orthorhombic Y2SbSe in Pmmn
functional: DFT (r2SCAN)
remark: 100% if the elements aren't told apart
fractional area of the dominant set of symmetry-equivalent faces on the Wulff polyhedron: 66 %